Computed values

* TiN(100) (clean surface), surface Ti atom (bonded to 5 N, and to O of the adsorbate; 0.1 Å below the adsorbate-free surface's top heavy atom) beside intact adsorbed H2O2, surface coverage 0.86 nm⁻²: RPBE ΔSCF on r2SCAN+rVV10 geometries (remark: its lab check passed, but had no case like this; its calibration, in a metal, may not carry over; at best metastable, as a reacted form is lower) Ti 2p3/2 XPS peak position on a Fermi-referenced binding-energy scale calibrated with one measured line 454.83 eV
* hydroxylated anatase TiO2(001), with 4.7 terminal OH per nm², surface Ti atom (bonded to 5 O, and to S of the adsorbate; 1.6 Å below the adsorbate-free surface's top heavy atom) beside intact adsorbed EtSH, coverage 0.78 per nm²: HSE06 ΔSCF on r2SCAN+rVV10 geometries (remark: its lab check passed, but had no case like this; the real surface's full reconstruction is left out; its calibration, in a metal, may not carry over; less sure for a transition metal in a compound) Ti 2p3/2 core-electron binding energy (CEBE) from the adsorbate-free substrate's vacuum level on a scale anchored to one measured line 463.55 eV
* clean C54-TiSi₂(001) slab, surface Ti atom (bonded to 10 Si, and to Ru of the adsorbate; 2.1 Å below the adsorbate-free surface's top heavy atom) beside reacted RuO4 (split into O3Ru (on Si and Ti) and O (on Si and Ti)), surface coverage 0.64 nm⁻²: r2SCAN ΔSCF on r2SCAN+rVV10 geometries (remark: its lab check passed, but had no case like this; the thin slab distorts; the surface is metastable, as it has a lower form; its calibration, in a metal, may not carry over; other products may be lower) Ti 2p3/2 XPS peak position on a Fermi-referenced binding-energy scale calibrated with one measured line 453.69 eV
* amorphous HfO2 between TiN(001) electrodes, Ti atom (bonded to 5 N at 2.03 to 2.14 Å; 2.1 Å from the defect's centre; in the electrode's outer plane) at an O vacancy (2.0 Å into the amorphous HfO2 from the electrode's outer plane) in a stack: r2SCAN ΔSCF (remark: atoms' shifts narrowly missed their lab check; one small model of the interface; the stack has a lower, rebuilt form) Fermi-level-referenced Ti 2p3/2 binding energy (calibrated with one measured line) 454.82 eV, Ti 2p binding energy shift with respect to the average peak position within the electrode without the defect -0.36 eV